orthorhombic ZnMn3F8 (C222, #21)
functional: r2SCAN+U shifted to the HSE06 gap
direct-transition absorption onset at α = 1 × 10⁴ cm⁻¹: 5.95 eV
calculated E_onset − E_g: 1.32 eV
direct-transition absorption onset at α = 10 × 10⁴ cm⁻¹: 7.88 eV
α_dir(589 nm): 0.00 per μm
ideal PCE at 0.5 μm absorber thickness (direct transitions only): 0.0 %

trigonal La3PdGa5O14 (P321, #150)
functional: r2SCAN shifted to the HSE06 gap
direct-transition absorption onset at α = 1 × 10⁴ cm⁻¹: 3.79 eV
calculated E_onset − E_g: 0.18 eV
direct-transition absorption onset at α = 10 × 10⁴ cm⁻¹: 4.54 eV
α_dir(589 nm): 0.00 per μm
ideal PCE at 0.5 μm absorber thickness (direct transitions only): 0.3 %

monoclinic Fr3LaF6 (C2/m, #12)
functional: r2SCAN shifted to the HSE06 gap with spin–orbit coupling
direct-transition absorption onset at α = 1 × 10⁴ cm⁻¹: 7.49 eV
calculated E_onset − E_g: 0.67 eV
direct-transition absorption onset at α = 10 × 10⁴ cm⁻¹: 8.39 eV
α_dir(589 nm): 0.00 per μm
ideal PCE at 0.5 μm absorber thickness (direct transitions only): 0.0 %

monoclinic C14H14FeO7 (P2_1, #4)
functional: r2SCAN+rVV10 shifted to the HSE06 gap
direct-transition absorption onset at α = 1 × 10⁴ cm⁻¹: 4.62 eV
calculated E_onset − E_g: 0.00 eV
direct-transition absorption onset at α = 10 × 10⁴ cm⁻¹: 4.62 eV
α_dir(589 nm): 0.00 per μm
ideal PCE at 0.5 μm absorber thickness (direct transitions only): 0.0 %

monoclinic CrIrCl6 (C2, #5)
functional: r2SCAN+U+rVV10 shifted to the HSE06 gap
direct-transition absorption onset at α = 1 × 10⁴ cm⁻¹: 2.95 eV
calculated E_onset − E_g: 0.09 eV
direct-transition absorption onset at α = 10 × 10⁴ cm⁻¹: 3.13 eV
α_dir(589 nm): 0.00 per μm
ideal PCE at 0.5 μm absorber thickness (direct transitions only): 4.9 %

C12H8O4Pb (C2/c)
functional: r2SCAN+rVV10 shifted to the HSE06 gap
direct-transition absorption onset at α = 1 × 10⁴ cm⁻¹: 2.81 eV
calculated E_onset − E_g: 0.07 eV
direct-transition absorption onset at α = 10 × 10⁴ cm⁻¹: 3.01 eV
α_dir(589 nm): 0.00 per μm
ideal PCE at 0.5 μm absorber thickness (direct transitions only): 6.6 %

monoclinic RbK2CeCl6 (P2_1/c, #14)
functional: r2SCAN+U shifted to the HSE06 gap
direct-transition absorption onset at α = 1 × 10⁴ cm⁻¹: 6.38 eV
calculated E_onset − E_g: 1.52 eV
direct-transition absorption onset at α = 10 × 10⁴ cm⁻¹: 7.98 eV
α_dir(589 nm): 0.00 per μm
ideal PCE at 0.5 μm absorber thickness (direct transitions only): 0.0 %

rhombohedral LiCr2SbO6 (R3, #146)
functional: r2SCAN+U shifted to the HSE06 gap
direct-transition absorption onset at α = 1 × 10⁴ cm⁻¹: 4.27 eV
calculated E_onset − E_g: 0.13 eV
direct-transition absorption onset at α = 10 × 10⁴ cm⁻¹: 4.52 eV
α_dir(589 nm): 0.00 per μm
ideal PCE at 0.5 μm absorber thickness (direct transitions only): 0.0 %

orthorhombic Bi2TeO6 (Cmce, #64)
functional: r2SCAN shifted to the HSE06 gap
direct-transition absorption onset at α = 1 × 10⁴ cm⁻¹: 3.53 eV
calculated E_onset − E_g: 0.69 eV
direct-transition absorption onset at α = 10 × 10⁴ cm⁻¹: 4.12 eV
α_dir(589 nm): 0.00 per μm
ideal PCE at 0.5 μm absorber thickness (direct transitions only): 1.2 %

LaIrF6 (P-31c)
functional: r2SCAN shifted to the HSE06 gap
direct-transition absorption onset at α = 1 × 10⁴ cm⁻¹: 4.66 eV
calculated E_onset − E_g: 0.03 eV
direct-transition absorption onset at α = 10 × 10⁴ cm⁻¹: 5.48 eV
α_dir(589 nm): 0.00 per μm
ideal PCE at 0.5 μm absorber thickness (direct transitions only): 0.0 %

MoBr2Cl (Pmmn)
functional: r2SCAN+U+rVV10 shifted to the HSE06 gap
direct-transition absorption onset at α = 1 × 10⁴ cm⁻¹: 3.27 eV
calculated E_onset − E_g: 0.12 eV
direct-transition absorption onset at α = 10 × 10⁴ cm⁻¹: 3.50 eV
α_dir(589 nm): 0.00 per μm
ideal PCE at 0.5 μm absorber thickness (direct transitions only): 2.4 %

rhombohedral Sr3Ni2O6 (R-3c, #167)
functional: r2SCAN+U shifted to the HSE06 gap
direct-transition absorption onset at α = 1 × 10⁴ cm⁻¹: 2.98 eV
calculated E_onset − E_g: 0.07 eV
direct-transition absorption onset at α = 10 × 10⁴ cm⁻¹: 3.34 eV
α_dir(589 nm): 0.00 per μm
ideal PCE at 0.5 μm absorber thickness (direct transitions only): 4.8 %